{"formula": "α-cristobalite SiO₂(101) with a single-silanol surface concentration of 4.9 × 10¹⁴ cm⁻²", "case": "reaction O-SiH3* + HCOOH → O-SiH2(O2CH)* + H2 (co-reactant's ligand exchange; following O-H* + SiH3(NiPr2) → O-SiH3* + HNiPr2; the grafted Si is bonded to one O of the surface), 1.63 nm² cell", "xc": "HSE06-D3(BJ)//r2SCAN+rVV10", "lowest unoccupied level of the slab (after the step, with any gaseous product gone, relative to vacuum) [eV]": -1.28}
{"formula": "Ge(111) with a single hydrogen atom chemisorbed on each first-layer germanium atom", "case": "etch step (*Ge)SiF3 + HCl(g) → *GeH + SiClF3(g) (HCl breaking the last Si-Ge back bond), 1.25 nm² cell", "xc": "HSE06-D3(BJ)//r2SCAN+rVV10", "remark": "its k-points omit Γ, so the gap may be too wide", "lowest unoccupied level of the slab (after the step, with any gaseous product gone, relative to vacuum) [eV]": -3.05}